At the ωB97M-V with measured sublimation enthalpies level, the reaction Mo(acac)3(g) + 27/10 SiH4(g) → Mo(s) + 27/10 SiH3OC(CH3)(CHC(CH3)(O))(g) + 3/10 CO2(g) + 6/5 CH4(g) (acac: acetylacetonate) (remark: this method missed its lab check) shows a reaction enthalpy at 298 K of -1.56 eV. At the CCSD(T) with measured sublimation enthalpies level, the reaction 1/2 [RhCl(PF3)2]2(g) + 1/2 SiH4(g) → Rh(s) + 2 PF3(g) + 1/2 SiCl2(g) + H2(g) shows a reaction enthalpy at 298 K of 0.91 eV. At the ωB97M-V with measured sublimation enthalpies level, the reaction Ir(CH2CHCH2)3(g) → Ir(s) + 3 CH2CCH2(g) + 3/2 H2(g) (remark: this method missed its lab check) shows a reaction enthalpy at 298 K of 3.21 eV. At the CCSD(T) with measured sublimation enthalpies and rev-vdW-DF2's formation energy of the solid level, the reaction Ni(CH2CHCH2)2(g) + 2/3 Si3H8(g) → NiSi2(s) + 3 C2H2(g) + 14/3 H2(g) shows a reaction enthalpy at 298 K of 3.58 eV. According to ωB97M-V with measured sublimation enthalpies, the reaction Ru(dmbd)(CO)3(g) + 6 (CH3)2NNH2(g) → Ru(s) + 6 CH3NCH2(g) + 6 HCN(g) + 3 CO(g) + 11 H2(g) (dmbd: 2,3-dimethylbutadiene) (remark: this method missed its lab check) has a reaction enthalpy at 298 K of 10.19 eV. According to ωB97M(2) with measured sublimation enthalpies and rev-vdW-DF2's formation energy of the solid, the reaction 5 MoI4(g) + 38/3 SiH3Cl(g) → Mo5Si3(s) + 20/3 SiClI3(g) + 3 SiCl2(g) + 19 H2(g) (remark: the same calculation in ωB97M-V missed its lab check) has a reaction enthalpy at 298 K of -10.36 eV. At the ωB97M-V with measured sublimation enthalpies and rev-vdW-DF2's formation energy of the solid level, the reaction 3 Ir(CH2CHCH2)(CO)3(g) + SiH2Cl2(g) → Ir3Si(s) + 3/2 CH3CHCH2(g) + 3/2 CH2CCH2(g) + 9 CO(g) + 2 HCl(g) (remark: this method missed its lab check) shows a reaction enthalpy at 298 K of 4.16 eV. According to ωB97M(2) with measured sublimation enthalpies and rev-vdW-DF2's formation energy of the solid, the reaction Co(acac)2(g) + 2 Al(CH3)2Cl(g) → CoAl(s) + 1/2 AlCl3(g) + 1/2 AlCl(g) + 7/2 C2H4(g) + 4 CO(g) + 3 CH4(g) (acac: acetylacetonate) (remark: the same calculation in ωB97M-V missed its lab check) has a reaction enthalpy at 298 K of 3.77 eV.